Computed values

r²SCAN predicts that a neutral thallium vacancy (VTl) in TlGaF6 [R-3, rhombohedral] (32-atom cell) has a mean outward shift of the defect site's first shell of neighbours of 0.099 Å and a largest shift of a host atom of 0.126 Å.

r²SCAN+rVV10 predicts that a neutral tellurium vacancy (VTe) (site 3 of 3) in ordered W0.5Mo0.5Se0.5Te1.5 [Pmm2, orthorhombic] (24-atom cell) has a mean outward shift of the defect site's first shell of neighbours of -0.112 Å and a largest shift of a host atom of 0.154 Å.

r²SCAN gives a neutral beryllium vacancy (VBe) (site 1 of 2) in Be2Cd2Zn3S7 [Cm, monoclinic] (42-atom cell) a mean outward shift of the defect site's first shell of neighbours of 0.145 Å and a largest shift of a host atom of 0.196 Å.

r²SCAN+D3(BJ) gives a neutral gallium antisite on the selenium site (GaSe) (site 3 of 3) in ordered In0.75Ga0.25Te0.25Se0.75 [Pmn2_1, orthorhombic] (32-atom cell) a mean outward shift of the defect site's first shell of neighbours of 0.095 Å and a largest shift of a host atom of 0.216 Å.

r²SCAN predicts that a neutral Si vacancy (site 1 of 3) in SiGe [P63mc] (36-atom cell) has a mean outward shift of the defect site's first shell of neighbours of -0.572 Å and a largest shift of a host atom of 2.249 Å.

PBEsol predicts that a neutral nickel vacancy (VNi) (next to 4 Co and 8 Ni) in CoNi6Sb [P4/mmm, tetragonal] (32-atom cell) has a mean outward shift of the defect site's first shell of neighbours of -0.042 Å and a largest shift of a host atom of 0.074 Å.

r²SCAN gives a neutral cesium vacancy (VCs) in Cs2SnHgBr6 [Fm-3m, cubic] (40-atom cell) a mean outward shift of the defect site's first shell of neighbours of 0.099 Å and a largest shift of a host atom of 0.127 Å.

r²SCAN predicts that a neutral fluorine vacancy (VF) (site 1 of 2) in Ba2AuTe2F2 [P-4m2, tetragonal] (28-atom cell) has a mean outward shift of the defect site's first shell of neighbours of 0.211 Å and a largest shift of a host atom of 0.220 Å.

r²SCAN gives a neutral beryllium antisite on the arsenic site (BeAs) in BeGePAs [I2_12_12_1, orthorhombic] (64-atom cell) a mean outward shift of the defect site's first shell of neighbours of 0.031 Å and a largest shift of a host atom of 0.189 Å.

PBEsol predicts that a neutral gallium vacancy (VGa) (4-fold site) in SrRh4Ga6 [P-6m2, hexagonal] (33-atom cell) has a mean outward shift of the defect site's first shell of neighbours of -0.043 Å and a largest shift of a host atom of 0.148 Å.

r²SCAN predicts that a neutral oxygen vacancy (VO) (site 1 of 3) in WTi3O8 [C2/m, monoclinic] (36-atom cell) has a mean outward shift of the defect site's first shell of neighbours of -0.115 Å and a largest shift of a host atom of 0.286 Å.

r²SCAN predicts that a neutral zinc vacancy (VZn) (site 1 of 2) in Cu2Zn3 [Fdd2, orthorhombic] (30-atom cell) has a mean outward shift of the defect site's first shell of neighbours of -0.062 Å and a largest shift of a host atom of 0.238 Å.

r²SCAN predicts that a neutral scandium vacancy (VSc) (next to 6 Ga and 1 Ge) in Sc4Ga3Ge [Pmm2, orthorhombic] (32-atom cell) has a mean outward shift of the defect site's first shell of neighbours of -0.030 Å and a largest shift of a host atom of 0.114 Å.

PBEsol predicts that a neutral oxygen vacancy (VO) (next to 2 Mg and 2 Ti) in magnesium metatitanate (MgTiO3) [P-1, triclinic] (30-atom cell) has a mean outward shift of the defect site's first shell of neighbours of 0.044 Å and a largest shift of a host atom of 0.164 Å.

r²SCAN gives a neutral oxygen vacancy (VO) (next to 4 Sc) in YSc2O4 [Cmcm, orthorhombic] (42-atom cell) a mean outward shift of the defect site's first shell of neighbours of 0.007 Å and a largest shift of a host atom of 0.051 Å.

r²SCAN gives a neutral germanium vacancy (VGe) in ordered La3Sn0.5Ge0.5 [P4/mmm, tetragonal] (32-atom cell) a mean outward shift of the defect site's first shell of neighbours of 0.137 Å and a largest shift of a host atom of 0.238 Å.